Computed values

We ran r²SCAN on NaMg4CuAg4 (P4/m, no. 83) and found that its heat of formation is -0.11 eV/atom.

We ran r2SCAN+U on Sn2SiO4 (C2/c, no. 15) and found that its heat of formation is -2.11 eV/atom.

We ran r²SCAN on K2LiAlP2 (Ibam, no. 72) and found that its heat of formation is -0.79 eV/atom.

When SrMg2Hf3N6 (P-3m1, no. 164) is calculated with r²SCAN, the heat of formation is -1.62 eV/atom.

We ran r2SCAN+rVV10 on tungsten hexachloride (R-3, no. 148) and found that its heat of formation is -1.12 eV/atom. Experiment gives it a formation enthalpy of -141.9 kcal/mol, or -0.8791 eV/atom (298 K).

We ran r²SCAN on CuMnVO5 (C2/c, no. 15) and found that its heat of formation is -1.91 eV/atom.

We ran r2SCAN+rVV10 on ThGeBi (I4/mmm, no. 139) and found that its heat of formation is -0.57 eV/atom.

When gamma-MnS (P63mc) is calculated with r²SCAN, the heat of formation is -1.12 eV/atom. In experiments on MnS (α, Fm-3m), the formation enthalpy is -51.01 kcal/mol, or -1.106 eV/atom (298 K, calorimetry).

We ran r²SCAN on Zr3AlN (Cmcm, no. 63) and found that its heat of formation is -1.09 eV/atom.

We ran r2SCAN+rVV10 on Li5CuAs2 (P-6m2) and found that its heat of formation is -0.69 eV/atom.

We ran r²SCAN on LuBeSn (P63/mmc, no. 194) and found that its heat of formation is -0.41 eV/atom.

We ran r²SCAN on BaAgF4 (I4/mcm) and found that its heat of formation is -2.77 eV/atom.

When LaReN3 (Pm-3m) is calculated with PBE, the heat of formation is -0.74 eV/atom.

We ran PBE on Sc3Fe2Si3 (Cmcm, no. 63) and found that its heat of formation is -0.75 eV/atom.

We ran PBE on MgMnGe (P4/nmm, no. 129) and found that its heat of formation is 0.00 eV/atom.

When SrPbScOsO6 (Cm, no. 8) is calculated with r²SCAN, the heat of formation is -2.34 eV/atom.

We ran r2SCAN+U on Ca5Ti5Ge2F38 (P-1, no. 2) and found that its heat of formation is -3.65 eV/atom.

When NaAg4Mn2Cl12 (P2/m, no. 10) is calculated with r2SCAN+U+rVV10, the heat of formation is -1.01 eV/atom.

When CuCoO2(OH)2 (Pmc21) is calculated with r2SCAN+rVV10, the heat of formation is -1.05 eV/atom.

When Sr3Fe2O5Cl2 (I4/mmm, no. 139) is calculated with PBE, the heat of formation is -2.09 eV/atom.

We ran r²SCAN on RhSn4 (Im-3m, no. 229) and found that its heat of formation is 0.04 eV/atom.

When BaAgSn (P63/mmc, no. 194) (no spin) is calculated with r²SCAN, the heat of formation is -0.53 eV/atom.

We ran r²SCAN on Rh2CuSi (P4/mmm) and found that its heat of formation is -0.53 eV/atom.

We ran r²SCAN on dysprosium oxide (R-3c, no. 167) and found that its heat of formation is -3.86 eV/atom. In experiments on Dy2O3 (C-type cubic (bixbyite), Ia-3), the formation enthalpy is -1860 kJ/mol (298 K).